Computed values

Crystal, Symmetry, Functional, Remark, Result, measured
Cr₃Li₂O₆, C2/m, r2SCAN, -, cell volume per atom 9 Å^3/atom, -
Cl₇SeY, R3, HSE06, -, calculated smallest direct gap 3.22 eV, -
Be₂EuRh₂, I4/mmm, PBE, -, net spin moment 1.3 μB per atom, -
Cs₂F₆LiV, P3̄m1, r2SCAN+U, the magnetic order is undecided, maximum on-site magnetic moment 1.52 μ_B; saturation magnetisation μ_0M_s 0.14 T; energy of the lowest non-ferromagnetic order relative to the ferromagnetic state 0.0 meV per magnetic atom, -
tin monoxide, P6₃cm, DD-r2SCANH with spin-orbit coupling, -, calculated band gap 1.6 eV, "SnO (P4/nmm): band gap 0.7 eV (indirect, optical absorption)"
ZrTi2N4, R-3m, r2SCAN, -, net spin moment 0.0 μB per atom, -
Al₂C₂Ce, P3̄m1, r2SCAN, -, volumetric mass density 5.42 g/cc; signed distance to the hull of all other phases (positive above) -20 meV/atom; cohesive energy 5.67 eV/atom; electronic DOS g(E_F) 0.43 per eV per atom, -
BiCu2O4, I41/a, r2SCAN, -, net spin moment 0.0 μB per atom, -